Simulation summary

At the AM05 level, rhombohedral ordered AuZn0.75Cd0.25 (space group R-3m) shows a DOS within ~0.4 eV of EF of 0.284 states/eV per atom, a Γ-point frequency of the computational cell's topmost phonon branch of 224.9 cm^-1 and an excess enthalpy over a mechanical mixture of R-3m AuCd and R-3m AuZn of 22.47 meV/atom.
According to RPBE, the (110) surface of zinc-blende HgSe (space group F-43m) (8.9 Å film) (remark: doubtful: it includes the strain energy of another functional's geometry) has an E_surf of 0.08 J/m2.
According to PET-OMat-S (machine-learned potential), tetragonal zinc indium telluride (ZnIn2Te4) (space group I-42m) has a formation energy per atom of -0.39 eV atom⁻¹.
According to PBE+D3(BJ), the (11-20) surface plane of trigonal ordered In0.5Ga0.5Sb (space group P3m1) (6.7 Å film) has a computed bandgap energy of 0.54 eV. As measured, bulk In0.5Ga0.5Sb (alloy, F-43m) has a band gap of 0.34 eV.
According to DFT (PBE), the (10-10) surface plane of trigonal Ti3CN2 (space group P-3m1) (7.8 Å film) has a computed bandgap energy of 0.00 eV.
According to DFT (PBEsol), rhombohedral ordered In0.5Al1.5O3 (space group R3) has an a-axis length of 4.964 Å and a c lattice constant of 13.32 Å.
At the r2SCAN meta-GGA level, neutral Cu_i in trigonal Al3P2As (space group P3m1) (24-atom cell, from the pure elements) (remark: doubtful: it includes the strain energy of another functional's geometry) shows an energy of formation of 2.02 eV.
According to PBE+D3(BJ), Cd_Ga (next to 1 Ga and 3 S) in rhombohedral ordered GaSe0.5S0.5 (space group R3m) (25% Cd) has an a-axis length of 3.787 Å, a c lattice constant of 22.86 Å, a ⟨d⟩ from the doped site to its 4 NNs of 2.508 Å and a ΔV_atom/V_atom of 3.245 %.
According to PET-OMat-S (machine-learned potential), cubic CuPt3Al12 (space group Im-3m) has a formation energy per atom of -0.36 eV atom⁻¹.
At the rev-vdW-DF2 level, neutral V_N in trigonal tungsten mononitride (WN) (space group P3m1) (under +1% of biaxial strain in the (0001) plane, 36-atom cell) shows a DOS within ~0.4 eV of EF of 0.467 states/eV per atom.
According to DFT (PBEsol), the (11-20) surface plane of trigonal Al3N2As (space group P3m1) (9.8 Å film) has a DOS within ~0.2 eV of EF of 0.061 states/eV per atom.
According to HSE06@PBE, a 2D form of boron nitride (BN) (under +1.6% of biaxial strain in its plane) has a computed maximum gap around the Fermi energy of 5.685 eV and a computed ε(lowest unoccupied) − ε(highest occupied) of 5.685 eV.
At the PBE+D4 level, neutral V_Cl in hexagonal bismuth tellurium chloride (BiTeCl) (space group P63mc) (under +1.6% of biaxial strain in the (0001) plane (on the ordered crystal's own axes), 24-atom cell) (remark: doubtful: the moment doesn't fit the electron count, so bands are partly filled on this k-mesh) shows a net magnetic moment of the simulation cell (spin only) of 0.527 μ_B and a largest on-site spin moment of 0.219 μ_B.
According to MACE-MPA-0 (machine-learned potential), VCrPt4 (space group C2/m) (remark: not the ground state) has a bulk modulus B0 of 222 GPa.
At the DFT (PBEsol) level, trigonal ThIrGa (space group P31m) shows a DOS within ~0.4 eV of EF of 0.620 states/eV per atom.
According to DFT (PBE), the (10-11) surface of hexagonal GeSb2Te4 (space group R-3m) (11.2 Å film) has a workfunction of 4.79 eV.
According to DFT-LDA, Sb_Pb in rhombohedral PbCdTe2 (space group R-3m) (1 in 7) has a DOS within ~0.4 eV of EF of 0.190 states/eV per atom.
At the rVV10 level, monoclinic ordered GeS0.5Se0.5 (space group P21/m) shows a cell volume per atom of 23.7 Å3/atom.
According to PET-MAD-S 1.6 (machine-learned potential), trigonal Ca2SbCl (space group P3m1) has a shear modulus (VRH average) of 6.57 GPa, a VRH Young's modulus of 18.33 GPa, a stiffness matrix element C11 of 46.41 GPa, a stiffness matrix element C12 of 19.30 GPa, a stiffness matrix element C13 of 20.02 GPa and a stiffness matrix element C33 of 48.89 GPa.
According to rev-vdW-DF2, monoclinic CrMoO6 (space group P21/m) has an average distance from Mo to its 4 nearest neighbors of 1.819 Å.
According to rev-vdW-DF2, a 2D form of hexagonal boron monoarsenide (BAs) (space group P63/mmc) (3 layers) has a cleavage energy Ecl of 0.36 J/m2.
According to r2SCAN meta-GGA, Al4P3As (space group R3m) has a hole effective mass (harmonic mean over directions) of 0.365 m_0.
At the PET-OMAD-S (machine-learned potential) level, rhombohedral ScInGaAlSe6 (space group R3) shows a shear modulus (VRH average) of 23.15 GPa, a VRH Young's modulus of 62.56 GPa, a stiffness matrix element C11 of 111.1 GPa, a stiffness matrix element C12 of 54.09 GPa, a stiffness matrix element C13 of 48.52 GPa and a stiffness matrix element C33 of 106.5 GPa.
At the DFT (PBEsol) level, a (10-10)-oriented film of palladium ditelluride (PdTe2) (about 10 Å thick, with S for the outermost Te) shows a DOS within ~0.2 eV of EF of 0.473 states/eV per atom.
According to DFT (PBEsol), the (010) surface plane of orthorhombic ordered Mo0.5W0.5Si2 (space group Cmmm) (11.7 Å film) has a DOS within ~0.2 eV of EF of 0.404 states/eV per atom.
At the PBE+D3(BJ) level, a 2D form of alpha-hafnium chloronitride (1 layer) shows an ionization potential of 6.16 eV.
At the r2SCAN meta-GGA level, the (001) surface plane of orthorhombic Mg2LaNi (space group Cmcm) (12.4 Å film) shows a workfunction of 3.25 eV.
According to DFT-LDA, neutral V_Ni (next to 1 Au, 3 Cu, 6 Ni and 4 Sn) in rhombohedral Ni4AuCuSn2 (space group R-3m) (32-atom cell) has a DOS within ~0.4 eV of EF of 0.520 states/eV per atom.
According to r2SCAN meta-GGA, BaSiGe (space group I41md) has a DOS within ~0.4 eV of EF of 0.317 states/eV per atom.
According to DFT (PBEsol), the (110) surface plane of L21 Co2MnGa (6.0 Å film) has a magnetization M of 1.14 μB/atom.
According to DFT (PBE), Ce_Si (4-fold site) in gamma-trisilicon tetranitride (space group Fd-3m) (16.7% Ce) has an a-axis length of 8.194 Å, a ⟨d⟩ from the doped site to its 4 NNs of 2.077 Å and a ΔV_atom/V_atom of 16.48 %.
At the DFT (PBE) level, the (110) surface of LaH3 (space group Fm-3m) (9.7 Å film) shows an electron affinity χ of 2.03 eV.